AuAgSr2O4 in C2/m, No. 12 / r2SCAN (remark: doubtful) / static dielectric constant 16
LuLaS3 in Cmcm, No. 63 / r2SCAN / static dielectric constant 18
TiSiO4 (titanium orthosilicate) in I-4m2, No. 119 / PBEsol / static dielectric constant 5 [observed: Ti0.5Si0.5O2 (alloy): static permittivity = 23 (sol-gel film calcined at 600 C, 0.5 kHz to 13 MHz, approximate)]
Ga2Cu3ScO6 in P-3m1, No. 164 / PBEsol / static dielectric constant 12
AlScZnSSe3 in P1, No. 1 / PBEsol / static dielectric constant 10
BaZnOS in P63mc / r2SCAN / static dielectric constant 12
KC2O2 in C2/m, No. 12, in the RbC2O2 lattice / r2SCAN (remark: doubtful: it relaxed to a cell whose proportions differ from the given one's by over 8%) / static dielectric constant 8
ZnGeO3 (zinc metagermanate) in P-1, No. 2, in the ZnTiO3 lattice / PBEsol / static dielectric constant 12